Calculations on the Ru<sub>Ta</sub> defect in B-Ta<sub>2</sub>O<sub>5</sub> (growth conditions giving the lowest defect formation energy) with r²SCAN with HSE06 band edges (remark: further charges may be stable) yield a formation energy for E<sub>F</sub> in the middle of the band gap of 1.10 eV.
With r²SCAN+rVV10 with HSE06 band edges, we obtain for the v<sub>Zn</sub> defect in tetragonal Zn<sub>2</sub>TeSe (I-42d) (growth conditions giving the lowest defect formation energy) (remark: further charges may be stable) a formation energy for E<sub>F</sub> in the middle of the band gap of 0.79 eV.
Calculations on the La<sub>Sr</sub> defect in tetragonal SrTiO<sub>3</sub> (I4/mcm) (growth conditions giving the lowest defect formation energy) with r²SCAN with HSE06 band edges (remark: further charges may be stable; By its imaginary polar vibration the perfect crystal would distort at 0 K, and these numbers are for the undistorted form) yield a formation energy for E<sub>F</sub> in the middle of the band gap of -1.56 eV.
With r²SCAN with HSE06 band edges, we obtain for N vacancy in CdCN2 (R-3m) (in equilibrium with the phases into which the crystal would decompose) a formation energy for E<sub>F</sub> in the middle of the band gap of 1.51 eV.